- amorphous mixed oxide of indium, gallium and zinc in the atomic proportions 2:1:2, O atom (of a hydroxyl; neighbours In at 2.06 Å (which has 6 O), In at 2.12 Å (6 O); H at 0.999 Å; 1.0 Å from the defect) at interstitial H (charge -1; as a hydroxyl; nearest metals Zn at 2.6 Å, In at 2.6 Å, In at 2.9 Å, In at 2.9 Å and In at 3.0 Å): r²SCAN (remark: such values missed their lab check; a learned potential made the glass; it may ionize in a larger cell; metals trap two of the electrons, and in HSE06 such forms are almost never as stable as charge +1; the sign means little, as η is near 1) electric quadrupole coupling constant C_Q of the O-17 nucleus 5.40 MHz, asymmetry η_Q of the quadrupole coupling tensor 0.86
- orthorhombic antimony selenide [Pnma, orthorhombic], interstitial Cl atom: HSE06 (remark: a lower state may be missing; a further charge may be stable; this method missed its lab check) lowest value of q among the stable charge states -1 e
- oxygen vacancy in amorphous In–Sn–O (In:Sn = 1:1), mean over sites: r²SCAN (remark: a learned potential made the glass; not checked against measurements) minimum single-hop barrier for vacancy migration, q = +2 0.60 eV
- WN [Pm-3m], Ar trapped at a vacancy of W, Ar next to 3 W and 7 N, host N displaced off the lattice sites: r²SCAN (remark: rough, from a coarse k-mesh) trace of the relaxation volume tensor 9.4 Å³
- amorphous gallium-zinc oxide (5:1 Ga:Zn), Ga atom (with a share of the trapped electrons; neighbours O at 1.89, 1.90 and 1.94 Å; nearest metal Ga at 2.49 Å; 1.51 Å from the defect) at an O vacancy (charge 0; the missing O was bonded to 3 Ga; nearest metals Ga at 1.5 Å, Ga at 1.5 Å, Ga at 2.4 Å, Ga at 2.9 Å and Ga at 3.3 Å): LAK on r²SCAN geometries (remark: such values missed their lab check; a learned potential made the glass) ⁷¹Ga C_Q -21.7 MHz, asymmetry η_Q of the quadrupole coupling tensor 0.23
- the aqueous equilibrium [Ti(NH3)(H2O)5]³⁺ ⇌ [Ti(NH3)(OH)(H2O)4]²⁺ + H⁺: r²SCAN-D4/SMD//B3LYP-D4 with 12 explicit outer waters (remark: the same calculation in ωB97M-V/SMD missed its lab check; the method's mean absolute error on like measurements is 2.6 log units) pKa (25 °C) -2.1
- NiAl [Pm-3m], Cu-O pair (Cu on Ni's site and O off-centre on a vacant Ni site), CsCl type structure, 108-site supercell, 4.94 Å apart, on lattice sites 4.05 Å apart, sharing no host neighbours, O beside 4 Al and 1 Ni: r²SCAN change in total relaxation volume on association of the two defects 0.1 Å³, greatest distance moved by a host atom 0.29 Å, net Bader charge of copper -1.38 e, shortest copper-aluminum distance 2.50 Å, off-center displacement of Cu 0.01 Å, net Bader charge of oxygen -1.71 e
- gaseous SiHMe, name: hydrido(methyl)silicon: G0W0@ωB97X-D3(BJ)//ωB97X-D3(BJ) (remark: not checked against measurements) ionisation energy of occupied level 5, counted from the highest, degenerate levels grouped 22.7 eV
- MoSi2 (molybdenum disilicide) [I4/mmm, tetragonal], Ir diffusing by the vacancy mechanism, on Mo's site, paired with a vacancy of Mo: RPBE on r²SCAN geometries (remark: not checked against measurements; may not be converged with the cell's size) solute–vacancy binding energy (positive = attractive) 0.31 eV
- gaseous As(OH), name: hydroxoarsenic: binary-encounter-Bethe (BEB) theory on G0W0 levels//ωB97X-D3(BJ) (remark: not checked against measurements) σ_ion (total, electron impact, 70 eV) 6.03 Å², σ_ion (total, electron impact, 100 eV) 5.77 Å², σ_ion (total, electron impact, 200 eV) 4.50 Å², σ_ion (total, electron impact, 500 eV) 2.62 Å², σ_ion (total, electron impact, 1000 eV) 1.58 Å²
- TiN(111) with NH adsorbed at 100% of the lattice positions that the next N atoms would occupy, Zn atom (in C2H5Zn; bonded to C, and to 3 N of the surface) of the adsorbed product of the step N-H* + ZnEt2 → N-ZnEt* + C2H6, coverage 1.08 per nm²: r²SCAN+rVV10 (remark: an idealized termination; the product may have lower forms) internuclear distance of the zinc-carbon bond 1.95 Å, d_min(Zn_ads–N_surf) 1.93 Å, d_max(Zn–N_surf) 2.27 Å, perpendicular height above the outermost heavy atom of the adsorbate-free substrate 1.3 Å
- CH3-functionalized amorphous SiO2 (4.1 Si-CH3 per nm²), one impact of a neutral 25 eV Xe atom, incident along the normal, aimed at a point 0.1 Å from the highest Si atom, on a line that passes 1.28 Å from H 1.7 Å above the top and 1.40 Å from C 0.8 Å above the top, slab at 0 K, depths below the host's highest atom, negative above it: r²SCAN molecular dynamics (remark: the total energy wasn't well conserved; one trajectory, not a mean; a learned potential made the glass) kinetic energy of the substrate at t = 64.3 fs 5.13 eV, kinetic energy of the substrate at t = 74.8 fs 9.17 eV, kinetic energy of the substrate at t = 155.8 fs 9.39 eV, kinetic energy of the substrate at t = 236.5 fs 7.86 eV, kinetic energy of the substrate at t = 357.6 fs 9.07 eV, kinetic energy of the substrate at t = 438.6 fs 7.25 eV
- reaction NiCp(NO)* → Ni(NO)* + (Cp)* on Ni-terminated δ-Ni2Si(100) (axes b < a < c) precovered with 22.9 Ni per nm², 1.05 nm² cell: RPBE//rev-vdW-DF2 (remark: the saddle has no imaginary mode on a rigid slab; the clean surface was searched harder than the layer) ΔΔE_TS (covered − clean, each vs. gas phase) -1.35 eV
- Br/Ag(111) with 10.4 Br atoms nm⁻² adsorbed on the originally clean surface, 0.86 nm² cell: r²SCAN+rVV10 (remark: a rebuilt layer, which a real surface needn't reach) N_broken (back bonds, per cell) 21
- amorphous mixed oxide of indium, gallium and zinc in the atomic proportions 2:1:3, O atom (bonded to 2 In and 2 Ga at 2.03 to 2.25 Å), defect-free, quenched sample 4: HSE06 on r²SCAN geometries (remark: such values missed their lab check; a learned potential made the glass) electric quadrupole coupling constant C_Q of the O-17 nucleus 3.45 MHz
- Ge (germanium), substitutional Cd atom, at the measured lattice, charge 0, spin 1, about C3v symmetry, nucleus: Ge with 3 Ge at 2.41 to 2.44 Å and 1 Cd at 2.57 Å, with the most spin, mean of 3 alike: r²SCAN on HSE06 geometries (remark: probably depends on the cell's size; sensitive to the k-mesh) spin-up minus spin-down electron count in the atom's Voronoi cell 0.156 electrons